First-principles data

Task: estimate the HSE06 result for an Ag substitutional on Au in BaMgAu2Ga (I-4m2) (1 out of 10) (remark: doubtful: it includes the strain energy of another functional's geometry).
Answer: substitution energy 0.88 eV

Q: What does HSE06 give for Li substituting for Ni in Ni3Sn (P63/mmc) (1 in 18)?
A: The substitution energy is -0.32 eV.

Task: estimate the PBEsol result for a Cu substitutional on Ag in Mg2La3Ag (P4/mmm) (1 out of 4).
Answer: substitution energy 0.40 eV

Task: estimate the PBEsol result for a Se substitutional on Si (6-fold site) in BaSi4O9 (P-6c2) (1 out of 8).
Answer: substitution energy 7.60 eV

Task: estimate the PET-OMat-S (machine-learned potential) result for a Hf substitutional on U in UIr2Si2 (I4/mmm) (1 out of 6).
Answer: substitution energy -0.31 eV

Q: What does HSE06 give for a Se substitutional on S (site 1 of 2) in Nb2S (C2/m) (1 out of 12) (remark: doubtful: it includes the strain energy of another functional's geometry)?
A: The substitution energy is 0.49 eV.

Task: estimate the PBEsol result for Ga substituting for Nb in LiNbO2 (P63/mmc) (1 in 8).
Answer: substitution energy 4.83 eV

Task: estimate the MS-B86bl result for an In substitutional on Sn (9-fold site) in LaRh6Sn4 (P-6m2) (1 out of 12) (remark: doubtful: it includes the strain energy of another functional's geometry).
Answer: substitution energy 1.07 eV

Task: estimate the r²SCAN result for Ca substituting for Sr in Sr2Zn7Al (C222) (1 in 6).
Answer: substitution energy -0.01 eV

Task: estimate the PBEsol result for a Cu substitutional on Pd in Pd2Sn4Sb (R-3m) (1 out of 8).
Answer: substitution energy 1.11 eV

Task: estimate the r²SCAN+rVV10 result for Ba substituting for Y in perovskite YGaO3 (Pnma) (1 in 8).
Answer: substitution energy 5.48 eV

Task: estimate the PBEsol result for Hf substituting for W in WCoPt2 (I4/mmm) (1 in 9).
Answer: substitution energy -2.55 eV

Task: estimate the r²SCAN result for a Pt substitutional on Cd in stannite Cu2CdGeTe4 (1 out of 4).
Answer: substitution energy 1.11 eV

Q: What does PBEsol give for an Ag substitutional on Pt in Fe2Co2PtNi7 (P4/mmm) (1 out of 4)?
A: The substitution energy is 0.92 eV.

Task: estimate the r²SCAN result for a Ta substitutional on vanadium (site 2 of 3) in V5S8 (pentavanadium octasulfide) (C2/m) (1 out of 10) (remark: doubtful: the cells may be in different spin or electronic states, so their differences needn't come from the stated change).
Answer: substitution energy -1.04 eV

Q: What does rev-vdW-DF2 give for a Mg substitutional on Bi in SrPd2Bi (R-3m) (1 out of 8) (remark: doubtful: it includes the strain energy of another functional's geometry)?
A: The substitution energy is -0.07 eV.

Q: What does HSE06 give for Y substituting for V in VPt3 (Pm-3m) (1 in 8)?
A: The substitution energy is -0.77 eV.

Q: What does r²SCAN give for a Sc substitutional on Sr (7-fold site) in Sr4HgPb2 (R-3m) (1 out of 16)?
A: The substitution energy is 1.44 eV.

Q: What does AM05 give for a P substitutional on Ge (site 1 of 2) in Si4CGe3 (P-4m2) (1 out of 12) (remark: doubtful: it includes the strain energy of another functional's geometry)?
A: The substitution energy is -0.50 eV.

Task: estimate the r²SCAN result for a Rh substitutional on vanadium (12-fold site) in V5Se4 (I4/m) (1 out of 15).
Answer: substitution energy 1.20 eV

Q: What does r²SCAN+SOC give for a Ca substitutional on Sr in SrPt2Si (P3212) (1 out of 9) (remark: doubtful: it includes the strain energy of another functional's geometry)?
A: The substitution energy is -0.05 eV.

Q: What does PET-OMat-S (machine-learned potential) give for a S substitutional on Te in Cd2HgSe2Te (P3m1) (1 out of 4)?
A: The substitution energy is -0.13 eV.

Q: What does r²SCAN give for a W substitutional on In in NaCl-type indium(II) telluride (1 out of 16)?
A: The substitution energy is 2.35 eV.

Q: What does PBEsol give for a S substitutional on N in Hf3GaN2 (P63/mmc) (1 out of 16)?
A: The substitution energy is 2.25 eV.